Computed values

Sr2FeOsO6 [Fm-3m], ε_biax = -1.5% in the (111) plane / DFT-PBE (remark: doubtful) / relative change in the (111) interplanar spacing: 1.357 %